Q: What does ωB97M-V//ωB97X-D3(BJ) give for the gas-phase ion-pair process e + CF$_3$COOH → CF$_3$CO$_2$⁺ + H⁻ + e with the cation as an ion–neutral complex (parent molecule: trifluoroacetic acid) (remark: not checked against measurements)?
A: The reaction threshold energy from thermochemistry at 0 K is 11.51 eV.

Task: estimate the B2GP-PLYP-D3(BJ)//ωB97X-D3(BJ) result for the reaction C$_2$F$_5$Br(g) + e⁻ → CF$_2$Br⁻(g) + CF$_3$(g) (parent molecule: bromopentafluoroethane) (remark: not checked against measurements).
Answer: reaction threshold energy from thermochemistry at 0 K 1.61 eV

Task: estimate the r2SCAN-D4//ωB97X-D3(BJ) result for the gas-phase dissociative ionization e⁻ + Si(OtBu) → Si⁺ + OtBu + 2 e⁻ (remark: not checked against measurements).
Answer: reaction threshold energy from thermochemistry at 0 K 12.75 eV

Task: estimate the PBE0-D3(BJ)//ωB97X-D3(BJ) result for the formation of the TiF(OH)$_2$⁺/OH⁻ ion pair in electron collisions with free TiF(OH)$_3$ molecules (remark: not checked against measurements).
Answer: reaction threshold energy from thermochemistry at 0 K 10.77 eV

Q: What does PBE0-D3(BJ)//ωB97X-D3(BJ) give for e + SOF$_4$ → F + SOF$_3$+ + 2e (dissociative ionization, gas phase) (remark: not checked against measurements)?
A: The reaction threshold energy from thermochemistry at 0 K is 12.31 eV.

Task: estimate the r2SCAN-D4//ωB97X-D3(BJ) result for the gas-phase dissociative ionization e⁻ + MoF5(SH) → MoF4(SH) + F⁺ + 2 e⁻ (remark: not checked against measurements).
Answer: reaction threshold energy from thermochemistry at 0 K 20.98 eV

Q: What does CCSD(T)//ωB97X-D3(BJ) give for the reaction RuF(NH$_2$)(g) + e⁻ → RuF⁻(g) + NH$_2$(g) (remark: not checked against measurements)?
A: The reaction threshold energy from thermochemistry at 0 K is 1.94 eV.

Q: What does CCSD(T)//ωB97X-D3(BJ) give for the gas-phase dissociative ionization e⁻ + B(O)H → BH⁺ + O + 2 e⁻ (remark: not checked against measurements)?
A: The reaction threshold energy from thermochemistry at 0 K is 19.22 eV.

Q: What does B2GP-PLYP-D3(BJ)//ωB97X-D3(BJ) give for the gas-phase dissociative ionization e⁻ + MoPhCl5 → MoCl5 + Ph⁺ + 2 e⁻ (remark: not checked against measurements)?
A: The reaction threshold energy from thermochemistry at 0 K is 9.34 eV.

Q: What does PBE0-D3(BJ)//ωB97X-D3(BJ) give for the gas-phase ion-pair dissociation e⁻ + AgCl(C$_2$H$_4$) → Ag(C$_2$H$_4$)⁺ + Cl⁻ + e⁻ (remark: not checked against measurements)?
A: The reaction threshold energy from thermochemistry at 0 K is 6.73 eV.

Task: estimate the ωB97M-V//ωB97X-D3(BJ) result for the gas-phase dissociative ionization e⁻ + SiH2(SMe) → SiH(SMe)⁺ + H + 2 e⁻ (remark: not checked against measurements).
Answer: reaction threshold energy from thermochemistry at 0 K 10.64 eV

Q: What does r2SCAN-D4//ωB97X-D3(BJ) give for the gas-phase dissociative electron attachment e⁻ + FeCpH(CO) → FeH(CO)⁻ + Cp (remark: not checked against measurements)?
A: The reaction threshold energy from thermochemistry at 0 K is 2.41 eV.

Task: estimate the ωB97M-V//ωB97X-D3(BJ) result for the gas-phase dissociative ionization e⁻ + Ga(O2CH)3 → Ga(O2CH)2⁺ + O2CH + 2 e⁻ (remark: not checked against measurements).
Answer: reaction threshold energy from thermochemistry at 0 K 11.73 eV

Q: What does CCSD(T)//ωB97X-D3(BJ) give for the gas-phase dissociative electron attachment e⁻ + AlH(NMe2)2 → Al(NMe2)2⁻ + H (remark: not checked against measurements)?
A: The reaction threshold energy from thermochemistry at 0 K is 2.49 eV.

Task: estimate the r2SCAN-D4//ωB97X-D3(BJ) result for the gas-phase dissociative ionization e⁻ + GeCl2(NEt2) → GeCl2⁺ + NEt2 + 2 e⁻ (remark: not checked against measurements).
Answer: reaction threshold energy from thermochemistry at 0 K 11.22 eV

Q: What does PBE0-D3(BJ)//ωB97X-D3(BJ) give for the reaction Fe(CO)(NO)(g) + e⁻ → Fe(CO)⁻(g) + NO(g) (remark: not checked against measurements)?
A: The reaction threshold energy from thermochemistry at 0 K is 1.48 eV.

Task: estimate the ωB97M-V//ωB97X-D3(BJ) result for the gas-phase dissociative ionization e⁻ + AlCl3(SMe2) → AlCl3⁺ + Me2S + 2 e⁻ (remark: not checked against measurements).
Answer: reaction threshold energy from thermochemistry at 0 K 12.64 eV

Q: What does PBE0-D3(BJ)//ωB97X-D3(BJ) give for the gas-phase ion-pair formation e⁻ + Mo(NtBu)H → MoH⁻ + NtBu⁺ (rearranged) + e⁻ (remark: not checked against measurements; a ground state's spin is unsure)?
A: The reaction threshold energy from thermochemistry at 0 K is 9.45 eV.

Task: estimate the PBE0-D3(BJ)//ωB97X-D3(BJ) result for the gas-phase dissociative ionization e⁻ + IrCp(CO)(NCMe) → Ir(CO)(NCMe)⁺ + Cp + 2 e⁻ (NCMe: acetonitrile) (remark: not checked against measurements).
Answer: reaction threshold energy from thermochemistry at 0 K 10.34 eV

Q: What does ωB97M-V//ωB97X-D3(BJ) give for electron-impact dissociative attachment of LaHCl$_2$ gas forming LaCl$_2$ and H⁻ (remark: not checked against measurements)?
A: The reaction threshold energy from thermochemistry at 0 K is 2.24 eV.

Task: estimate the r2SCAN-D4//ωB97X-D3(BJ) result for Cl⁺ fragment ion production via e⁻ + TiFCl$_2$ → TiFCl + Cl⁺ + 2e⁻ in the gas phase (remark: not checked against measurements).
Answer: reaction threshold energy from thermochemistry at 0 K 17.87 eV

Q: What does r2SCAN-D4//ωB97X-D3(BJ) give for the gas-phase dissociative electron attachment e⁻ + InEt(hmds) → InEt + hmds⁻ (hmds: bis(trimethylsilyl)amido) (remark: not checked against measurements)?
A: The reaction threshold energy from thermochemistry at 0 K is -0.32 eV.

Task: estimate the ωB97M-V//ωB97X-D3(BJ) result for the gas-phase dissociative ionization e⁻ + GeMe3(CH2tBu) → GeMe3 + CH2tBu⁺ (rearranged) + 2 e⁻ (remark: not checked against measurements).
Answer: reaction threshold energy from thermochemistry at 0 K 9.69 eV

Task: estimate the B2GP-PLYP-D3(BJ)//ωB97X-D3(BJ) result for the gas-phase ion-pair formation e⁻ + nHexNH2 → NH2CH2CH2CH2CH2⁺ (rearranged) + C2H5⁻ + e⁻ (parent molecule: hexylamine) (remark: not checked against measurements).
Answer: reaction threshold energy from thermochemistry at 0 K 9.08 eV